Computed values

Calculations on Co4Ga3Ge (P4/mmm) with r²SCAN yield an average volume per atom of 12 A^3/atom.
With GGA-PBEsol, we obtain for AlLaSe2 (No. 4) a ΔHf of -1.3 eV per atom.
Calculations on CuHfIr2 (No. 123) with optPBE-vdW yield an electronic DOS in a window of about ±0.2 eV centered on the Fermi energy of 0.851 states/eV per atom, a ⟨vF⟩ of 3.004 10⁵ m/s, a VRH shear modulus G of 99.14 GPa, a Young's modulus E in the Hill approximation of 258.7 GPa, an elastic stiffness constant C11 of 321.8 GPa and an elastic stiffness constant C12 of 155.6 GPa.
With PET-MAD-S 1.6 (machine-learned potential), we obtain for Ge9SiSn2 (No. 156) a ΔHf of 0.0 eV per atom.